Computed values

Formula	Symmetry	Method	Remark	Formation energy per atom [eV per atom]	observed
NiBi2SiO6	R3	r2SCAN meta-GGA	doubtful: it includes the strain energy of another functional's geometry	-1.75	-
TiMg	P4/mmm, #123	DFT (PBEsol)	-	0.23	-
BiTeF	P6₃mc, #186	r2SCAN meta-GGA	doubtful: it includes the strain energy of another functional's geometry	-1.22	-
BaSrTi2O6	P4/mmm	r2SCAN meta-GGA	doubtful: it includes the strain energy of another functional's geometry	-3.45	-
Sc₂BN₃	Immm, #71	PET-OMat-S (machine-learned potential)	-	-0.74	-
B₃Al₃As₃Bi₂Sb	Cm, #8	MACE-MPA-0 (machine-learned potential)	-	0.15	-
Er₂Fe₈Co₁₃B₆	Fm3̄m, #225	DFT (PBE)	-	-0.18	-
VHI	P63/mmc	DFT-LDA	doubtful: it includes the strain energy of another functional's geometry	0.15	-
HoFeTl	Pnma, #62	DFT (PBE)	-	0.07	-
RuNiAl2	P21	DFT (PBEsol)	-	-0.54	-
Cd₂MoC₂	Imm2, #44	DFT (PBEsol)	-	1.00	-
Ge₂N₂O	Cmc2₁, #36	DFT (PBE)	-	-0.42	-
NiAsP4	Pna21	DFT (PBE)	-	-0.03	-
SrHf3O6	P4/mmm	r2SCAN meta-GGA	doubtful: it includes the strain energy of another functional's geometry	-2.98	-
ScV₂N₂I	P6̄m2, #187	DFT-LDA	doubtful: it includes the strain energy of another functional's geometry	-1.06	-
Sc₅TiN₆	P3̄m1, #164	r2SCAN meta-GGA	doubtful: it includes the strain energy of another functional's geometry	-2.17	-
Ge₂SnTiO₆	Amm2, #38	LAK	doubtful: it includes the strain energy of another functional's geometry	-1.92	-
ordered Hf₂ZrSi₀.₅Ge₀.₅O₈	P4̄m2, #115	DFT (PBE)	doubtful: it includes the strain energy of another functional's geometry	-2.96	-
Sn₅Ge₅Si₂	Cm, #8	DFT (PBEsol)	-	0.07	-
Pb₂ZrSnO₆	Fm3̄m, #225	r2SCAN meta-GGA	-	-2.13	-
RbNaMnO₃	Cmcm, #63	PBE+U	-	-1.83	-
ZrIrSi	Pnma, #62	DFT (PBEsol)	-	-1.18	-
AlB₅P₆	Amm2, #38	optB88-vdW	-	0.08	-
Bi₂SbTe₃	P3̄m1, #164	DFT-LDA	doubtful: it includes the strain energy of another functional's geometry	-0.05	-
Er₃Cr₄Pd₈	Fm3̄m, #225	DFT (PBE)	-	-0.36	-
Al₄C₂Sn	R3m, #160	r²SCAN+rVV10	doubtful: it includes the strain energy of another functional's geometry	0.05	-
cubic LaAlO3	Pm-3m	DFT (PBEsol)	-	-3.45	LaAlO3 (perovskite, R-3c): formation enthalpy -1801.6 kJ/mol (298 K)
ordered WS₁.₅Se₀.₅	Pm, #6	DFT-LDA	doubtful: it includes the strain energy of another functional's geometry	-0.91	-
NbN	P63mc	r2SCAN meta-GGA	-	-0.90	NbN (phase not stated): formation enthalpy -236.4 kJ/mol (298.15 K)
NaLaSn₂O₆	I4̄2m, #121	SevenNet-l3i5+D3(BJ) (machine-learned potential)	-	-2.20	-
ordered BiSbSe₁.₅S₀.₅Te	R3m, #160	PBE+D3(BJ)	-	-0.25	-
NaSc₂NbO₆	P4mm, #99	DFT-LDA	-	-3.08	-